DFT results

HfPd [Cmcm] by BEEF-vdW => V/N 18.9 A^3/atom